| formula | symmetry | system | functional | remark | result |
|---|---|---|---|---|---|
| titanium disilicide | Cmcm | Os<sub>Ti</sub> defect, Δμ<sub>i</sub> ≤ 0 and vacancy E<sub>f</sub> ≥ 0 as the only bounds on the rich limits, no limits from other compounds | PBEsol on r2SCAN geometries | not checked against measurements | dissolution energy of Os from bulk Os (Ti-rich) 2.86 eV; dissolution energy of Os from bulk Os (Si-rich) 0.85 eV |
| splitting of the silicon model compound Si(SiH<sub>3</sub>)<sub>2</sub>(OH)-SiH<sub>3</sub> at the Si-Si bond by the OH⁻ anion in water | - | etchant at 1 mol/L, no additional explicit waters, associative path | PBE0-D3(BJ)/SMD//B3LYP-D4 | this method missed its lab check; with so few waters the barrier may be far off | effective activation Gibbs energy at 25 °C (maximum rise above the lowest preceding minimum, reactants included) 66.7 kJ mol⁻¹; lg(k/s⁻¹) per bond from Eyring theory at 25 °C and c(etchant) = 1 mol/L 1.1 |
| bare tetragonal SrTiO3(001), TiO2-ended | - | ordered monolayer of the sulfonic acid C6H6O3S (R-SO3H → RSO3* + H*, R = phenyl, H* on a surface anion) | BEEF-vdW on rev-vdW-DF2 geometries | not checked against measurements; a small difference, which magnifies errors | incremental reaction energy per added molecule (2.20 → 3.30 nm⁻², negative if exothermic) -2.9 eV; incremental reaction energy per added molecule (3.30 → 4.95 nm⁻², negative if exothermic) 0.6 eV |
| bixbyite indium oxide | - | Be<sub>In</sub> defect, charge 0, spin 1/2, on the In site with 6 O at a mean 2.19 Å, about C1 symmetry, nucleus: In with 6 O at 2.09 to 2.21 Å, 2.18 Å from the atom with the most spin | HSE06 | a lower, rearranged state exists | NQCC of ¹¹⁵In -177 MHz; asymmetry parameter of the electric-field-gradient (EFG) tensor 0.24; ∫(ρ↑ − ρ↓) dV over the atom's Voronoi cell -0.009 electrons; s-projected spin magnetization within the atom's PAW sphere -0.005 electrons; l = 1 component of the spin population in the atom's PAW sphere -0.007 electrons; N<sub>d</sub>↑ − N<sub>d</sub>↓ in the atom's PAW sphere -0.001 electrons |
| zinc-blende SiGe | F-43m | Ir on Si's site, an ordered alloy, net spin 1 μB at charge 0 and 0 μB at charge -1 | r²SCAN | the same atoms are lower as another defect; the spin is unsure; such energies were too low in their lab check | vertical excitation energy from the defect level to the CBM, initial charge state -1 0.22 eV; E<sub>em</sub>^vert (h⁺ capture, initial q = -1) 0.56 eV |
| carbon | Fd-3m | W<sub>C</sub> defect, overall spin moment 1 μB when the defect charge is -1, 0 μB when it is -2, metastable arrangement when it is -1 | HISS | this method missed its lab check | (−/2−) double acceptor level above the valence band 3.59 eV; (−/2−) double acceptor level below the conduction band 2.43 eV |
| a-SiC:H with 42 at.% H (modeled as Si<sub>40</sub>C<sub>44</sub>H<sub>60</sub>) | - | reaction Si-H + H2S → Si-SH + H2 of one molecule with one Si-H bond, single site chosen for low TS energy, bond length: 1.49 Å, attacked Si coordination: 1 H + 3 C, leaving H coordination: 1 Si | r2SCAN+rVV10 | barely checked against measurements; the glass is a bond-switching model; probably about 0.2 eV too low, to judge by coupled cluster on molecules | reaction barrier measured from the free molecule and the empty glass 1.46 eV; reaction barrier measured from the molecule's most stable state beside the bond 1.48 eV |
| c-silicon | - | Cl<sub>Si</sub> defect, charge 0, spin 1/2, about C1 symmetry, nucleus: Si with 4 Si at 2.35 to 2.36 Å, 6.81 Å from the atom with the most spin | PBEsol on HSE06 geometries | may be spin-contaminated | ∫(ρ↑ − ρ↓) dV over the atom's Voronoi cell -0.001 electrons |
| surface reaction CHCHC(CC)CC_ads → CCHC(CC)CC_ads + H_ads on RuAl(110), Al/Ru termination | - | - | harmonic transition-state theory on optB88-vdW//rev-vdW-DF2 | the same calculation in rev-vdW-DF2 missed its lab check on barriers | log10(k<sub>1</sub>/s⁻¹), forward step, T = 200 °C 11.0; log10(k<sub>1</sub>/s⁻¹), forward step, T = 300 °C 11.5; log10(k<sub>1</sub>/s⁻¹), forward step, T = 400 °C 11.8; log10(k<sub>rev</sub>/s⁻¹) at 300 °C, per site at unit coverages 9.1 |
| aluminum antimonide | F-43m | Hf<sub>Al</sub> defect, net charge +1 e | r²SCAN | - | diagonal element of the isotropic on-site force-constant matrix of Hf 11.2 eV/Å² |
| amorphous Ga-Zn oxide (Ga:Zn = 2:1) | - | Ga atom (bonded to 4 O at 1.80 to 1.88 Å), defect-free, quenched sample 7 | HSE06 on r2SCAN geometries | such values missed their lab check; a learned potential made the glass | ⁷¹Ga QCC (C_Q) -10.1 MHz |
| clean rutile TiO<sub>2</sub>(110) | - | ordered monolayer of the sulfonic acid C10H5F17O3S (R-SO3H → RSO3* + H*, R = 1H,1H,2H,2H-perfluorodecyl, H* on a surface anion) | optB88-vdW on rev-vdW-DF2 geometries | this kind of calculation missed its lab check; sensitive to the slab's thickness | surface coverage that minimizes the energy per molecule (out of 2.09, 2.61 and 3.49) 2.09 molecules/nm² |
| Hf(NMe2)4 adsorbed on amorphous Si3N4 with 4.3 F and 4.3 NH per nm² | - | associative (non-dissociative) adsorption at 0.86 nm⁻² | HSE06-D3//r2SCAN+rVV10 | not checked against measurements; one small patch, and a learned potential made the glass; the surface is metastable, as it has a lower form | E<sub>ads</sub> (negative for stable adsorption) -1.50 eV |
| Al/Mo co-doped tetragonal HfO<sub>2</sub> (P42/nmc) with 12.5% Al and 6.25% Mo on the cation sites | - | 0 GPa, Hf<sub>26</sub>Al<sub>4</sub>Mo<sub>2</sub>O<sub>64</sub> quasirandom supercell, single configuration | PBEsol | the same calculation in r2SCAN+rVV10 missed its lab check; the tetragonal cell is distorted, and is tetragonal only on average | ε<sub>r</sub>^S (static, mean) 30.4; ε<sub>min</sub>^S (static, smallest principal value) 19.3; intermediate principal value of the clamped static dielectric tensor 31.9; largest principal low-frequency dielectric constant, clamped (fixed strain) 40.0 |
| adsorbate-free Ni(111) surface | - | ordered monolayer of the alkyne C10H18 (R-C≡CH → RCC* + ½ H2, R = octyl), grafting density 4.81 molecules/nm², 1 per simulation cell | r2SCAN+rVV10 on rev-vdW-DF2 geometries | not checked against measurements | energy change per molecule on reaction of the gas with the uncoated surface (negative if energy is released) -2.60 eV; work function of the bare surface 5.00 eV |
| hydroxylated monoclinic HfO2(-111), with 2.3 terminal OH and 2.3 bridging OH per nm², after adding 3.1 HF per nm² | - | one impact of a neutral 25 eV Ar atom, θ = 0°, impact point 0.1 Å from the uppermost Hf atom, impact parameter 0.69 Å to an F at +0.3 Å and 0.10 Å to an Hf at −1.6 Å relative to the top, T<sub>s</sub> = 0 K, depth positive below the highest host atom, negative above | r2SCAN molecular dynamics | one trajectory, not a mean | projectile depth after 58.3 fs -0.13 Å; projectile depth after 96.4 fs -0.74 Å; projectile depth after 118.4 fs -1.31 Å; projectile depth after 140.4 fs -1.92 Å; projectile depth after 181.6 fs -3.06 Å |
| a single O adatom on Ir(100) | - | - | PBEsol | the same calculation in r2SCAN+rVV10 missed its lab check on barriers | E<sub>a</sub> for hopping along the fast-diffusion direction 0.316 eV |
| vitreous GeSe<sub>2</sub> | - | one NH3 molecule, single-cell bottleneck, center-to-nearest-atom distance 2 Å in the pristine glass, closest approach 2.40 Å between H and Se | r2SCAN+rVV10 | not checked against measurements; a learned potential made the glass; a lower path may be missing; counted from a lower form of the glass; the top is approximate, as no saddle converged | energy barrier for diffusion along the easiest path through the glass (highest point minus lowest-energy site) 0.96 eV |
| GaN | P63mc | Y on Ga's site at the threading edge (a-type) dislocation, Burgers vector 1/3⟨11-20⟩, line along [0001], glide plane (1-100), core structure: 5/7 ring, one defect per 10.4 Å of line | r²SCAN | this method missed its lab check in Si | segregation energy to the dislocation with E<sub>F</sub> at VBM + 1.14 eV, sign chosen so that positive means attraction 1.83 eV; segregation energy to the dislocation with E<sub>F</sub> at VBM + 1.99 eV, sign chosen so that positive means attraction 2.22 eV |
| α-alumina | R-3c | Ta<sub>i</sub> defect, charge 0, spin 1/2, about C1 symmetry, nucleus: O with 4 Al at 1.85 to 2.09 Å, 3.16 Å from the atom with the most spin | PBEsol on HSE06 geometries | - | ¹⁷O isotropic hyperfine coupling constant -25.1 MHz; A<sub>dip</sub>(¹⁷O) (A∥ = A<sub>iso</sub> + 2A_dip) -2.34 MHz; ¹⁷O nuclear quadrupole coupling e²Qq/h 2.49 MHz; ∫(ρ↑ − ρ↓) dV over the atom's Voronoi cell 0.031 electrons |
| palladium interstitial in amorphous InGaZnO<sub>4</sub> | - | in charge state +2, mean value across supercells | r²SCAN | a learned potential made the glass | Bader charge of Pd in the initial-state minimum before the hop 0.85 e; total magnetisation at the starting point of the migration path 0.0 μB; first-neighbor distance of Pd at the starting point of the migration path 2.00 Å; strain energy of the glass in the initial state of migration 2.45 eV |
| SiH<sub>2</sub>(SiH<sub>3</sub>)-SiH<sub>3</sub> + HO<sub>2</sub>⁻ reaction in water (Si–Si bond oxidation, silicon cluster model) | - | cluster-continuum, 1 added explicit waters, etchant at 1 M, stepwise oxidative path | LC-ωPBE-D3(BJ)/SMD//B3LYP-D4 | this method missed its lab check; the change with temperature is unreliable; with so few waters the barrier may be far off | lg(k/s⁻¹) per bond from Eyring theory at 80 °C and c(etchant) = 1 mol/L 2.7 |
| interstitial H near the interface of ZrO2/SiO2 on Si(001) | - | 1.4 Å into the amorphous SiO2 from interface 2, the first interface of SiO2 with ZrO2, bonded to 1 O at charge +1, bonded to 3 Zr at charge -1, Fermi level at the VBM of Si, against H2 molecules | r²SCAN | one site in one model; not checked against measurements | E<sub>form</sub>(q = +1) 0.10 eV |
| 0.9 Cl atoms nm⁻² on initially bare CoSi<sub>2</sub>(111) ending in a Si-Co-Si trilayer | - | reaction 1/2 Cl2(g) → Cl(surface), 1.10 nm^2 surface supercell | r2SCAN+rVV10 | not checked against measurements | average reaction energy from zero to this coverage -2.14 eV |